Simulation summary

| compound | symmetry | functional | mean electronic relative permittivity | long-wavelength refractive index (mean over directions) |
|---|---|---|---|---|
| FrAu<sub>3</sub>S<sub>2</sub> | C2/m, no. 12 | r2SCAN | 4.942 | 2.223 |